{"formula": "La2 Ni2 Te1", "sg": "P6̄m2", "xc": "r2SCAN+rVV10", "lightness in the CIE L*a*b* color space": 72, "CIELAB a*": 0.00, "color parameter b*": 0.00, "chroma in the CIE L*a*b* colour space": 0.00}
{"formula": "As1 Se3 Y4", "sg": "I4/mmm", "xc": "r2SCAN", "lightness in the CIE L*a*b* color space": 50, "CIELAB a*": 45, "color parameter b*": 12, "chroma in the CIE L*a*b* colour space": 47}
{"formula": "Al1 Ca3 Ga1", "sg": "Cmcm", "xc": "r2SCAN", "lightness in the CIE L*a*b* color space": 82, "CIELAB a*": 1, "color parameter b*": 10, "chroma in the CIE L*a*b* colour space": 10}
{"formula": "Pd8 Y3 Zn1", "sg": "R3m", "xc": "r2SCAN", "lightness in the CIE L*a*b* color space": 80, "CIELAB a*": -2, "color parameter b*": 1, "chroma in the CIE L*a*b* colour space": 3}
{"formula": "Y2RhIn", "sg": "P4/mmm", "xc": "r2SCAN", "lightness in the CIE L*a*b* color space": 74, "CIELAB a*": -2, "color parameter b*": 2, "chroma in the CIE L*a*b* colour space": 3}
{"formula": "Ag2 Sr1 Zn2", "sg": "I4/mmm", "xc": "r2SCAN", "lightness in the CIE L*a*b* color space": 91, "CIELAB a*": -3, "color parameter b*": 0.00, "chroma in the CIE L*a*b* colour space": 3}
{"formula": "RaMgGe", "sg": "P4/nmm", "xc": "r2SCAN", "lightness in the CIE L*a*b* color space": 76, "CIELAB a*": 0.00, "color parameter b*": 1, "chroma in the CIE L*a*b* colour space": 1}
{"formula": "Mg2Cu2In", "sg": "P4/mbm", "xc": "r2SCAN", "lightness in the CIE L*a*b* color space": 94, "CIELAB a*": -1, "color parameter b*": 3, "chroma in the CIE L*a*b* colour space": 3}
{"formula": "In6 K1 Zn1", "sg": "P4/mmm", "xc": "r2SCAN", "lightness in the CIE L*a*b* color space": 85, "CIELAB a*": 1, "color parameter b*": 0.00, "chroma in the CIE L*a*b* colour space": 1}
{"formula": "La2 Zn1", "sg": "Cmcm", "xc": "r2SCAN", "lightness in the CIE L*a*b* color space": 86, "CIELAB a*": -1, "color parameter b*": 3, "chroma in the CIE L*a*b* colour space": 3}
{"formula": "YbOsO3", "sg": "Cmcm", "xc": "r2SCAN", "lightness in the CIE L*a*b* color space": 50, "CIELAB a*": 9, "color parameter b*": 2, "chroma in the CIE L*a*b* colour space": 9}
{"formula": "Sr3Pt2Ga4", "sg": "C2/m", "xc": "r2SCAN", "lightness in the CIE L*a*b* color space": 78, "CIELAB a*": -3, "color parameter b*": 5, "chroma in the CIE L*a*b* colour space": 6}
{"formula": "Cu3 Se2", "sg": "R3m", "xc": "r2SCAN", "lightness in the CIE L*a*b* color space": 54, "CIELAB a*": -10, "color parameter b*": 0.00, "chroma in the CIE L*a*b* colour space": 10}
{"formula": "Cu1 Mg2 Pt1 Sc2 Zn2", "sg": "P4̄m2", "xc": "r2SCAN", "lightness in the CIE L*a*b* color space": 73, "CIELAB a*": 8, "color parameter b*": 10, "chroma in the CIE L*a*b* colour space": 13}
{"formula": "Hf4CuAg", "sg": "P4/mmm", "xc": "r2SCAN", "lightness in the CIE L*a*b* color space": 77, "CIELAB a*": 0.00, "color parameter b*": -3, "chroma in the CIE L*a*b* colour space": 3}
{"formula": "ScHfZnAl", "sg": "F-43m", "xc": "r2SCAN", "lightness in the CIE L*a*b* color space": 79, "CIELAB a*": 2, "color parameter b*": 1, "chroma in the CIE L*a*b* colour space": 3}
{"formula": "Au3 La2 Pt1 Zn4", "sg": "P4̄m2", "xc": "r2SCAN", "lightness in the CIE L*a*b* color space": 82, "CIELAB a*": 0.00, "color parameter b*": 1, "chroma in the CIE L*a*b* colour space": 1}
{"formula": "Ge3 Ir1 La2", "sg": "Fmmm", "xc": "r2SCAN", "lightness in the CIE L*a*b* color space": 74, "CIELAB a*": 1, "color parameter b*": 2, "chroma in the CIE L*a*b* colour space": 2}
{"formula": "B2 C1 Rh2 Tb1", "sg": "I4/mmm", "xc": "r2SCAN", "lightness in the CIE L*a*b* color space": 76, "CIELAB a*": 0.00, "color parameter b*": -2, "chroma in the CIE L*a*b* colour space": 2}
{"formula": "Fe2 Ni9 Ti1", "sg": "P4/mmm", "xc": "r2SCAN", "lightness in the CIE L*a*b* color space": 86, "CIELAB a*": 0.00, "color parameter b*": 1, "chroma in the CIE L*a*b* colour space": 2}
{"formula": "Ba3 Ga3 Si2", "sg": "Cmcm", "xc": "r2SCAN", "lightness in the CIE L*a*b* color space": 71, "CIELAB a*": 1, "color parameter b*": -2, "chroma in the CIE L*a*b* colour space": 2}
{"formula": "Pt3 Rh5", "sg": "Cmmm", "xc": "r2SCAN", "lightness in the CIE L*a*b* color space": 92, "CIELAB a*": 0.00, "color parameter b*": 3, "chroma in the CIE L*a*b* colour space": 3}
{"formula": "V3Au2", "sg": "I4/mmm", "xc": "r2SCAN", "lightness in the CIE L*a*b* color space": 82, "CIELAB a*": -2, "color parameter b*": 0.00, "chroma in the CIE L*a*b* colour space": 2}
{"formula": "Ba1 Ga1 Mg2 Ru1", "sg": "P4/mmm", "xc": "r2SCAN", "lightness in the CIE L*a*b* color space": 65, "CIELAB a*": -4, "color parameter b*": -3, "chroma in the CIE L*a*b* colour space": 5}
{"formula": "ScMgTi2N", "sg": "P4/mmm", "xc": "r2SCAN", "lightness in the CIE L*a*b* color space": 76, "CIELAB a*": 1, "color parameter b*": 4, "chroma in the CIE L*a*b* colour space": 4}
{"formula": "Al3 Ba3 Ga2", "sg": "P6₃/mmc", "xc": "r2SCAN", "lightness in the CIE L*a*b* color space": 77, "CIELAB a*": 0.00, "color parameter b*": 1, "chroma in the CIE L*a*b* colour space": 1}
{"formula": "ZrTaMo2", "sg": "Imm2", "xc": "r2SCAN", "lightness in the CIE L*a*b* color space": 81, "CIELAB a*": 1, "color parameter b*": 3, "chroma in the CIE L*a*b* colour space": 3}
{"formula": "Br4 Cs2 Hg2 Sn1", "sg": "I4/mmm", "xc": "r2SCAN+rVV10", "lightness in the CIE L*a*b* color space": 53, "CIELAB a*": 1, "color parameter b*": -2, "chroma in the CIE L*a*b* colour space": 2}
{"formula": "Ge4 La3", "sg": "Immm", "xc": "r2SCAN", "lightness in the CIE L*a*b* color space": 71, "CIELAB a*": 1, "color parameter b*": -6, "chroma in the CIE L*a*b* colour space": 6}
{"formula": "In4 La1 Ru1", "sg": "Cmcm", "xc": "r2SCAN", "lightness in the CIE L*a*b* color space": 81, "CIELAB a*": -2, "color parameter b*": 4, "chroma in the CIE L*a*b* colour space": 4}
{"formula": "Cr8 Mo1 Ta3", "sg": "P3m1", "xc": "r2SCAN", "lightness in the CIE L*a*b* color space": 83, "CIELAB a*": 0.00, "color parameter b*": -2, "chroma in the CIE L*a*b* colour space": 2}
{"formula": "In1 Ir2 Mo1", "sg": "P4/mmm", "xc": "r2SCAN", "lightness in the CIE L*a*b* color space": 81, "CIELAB a*": -2, "color parameter b*": 6, "chroma in the CIE L*a*b* colour space": 7}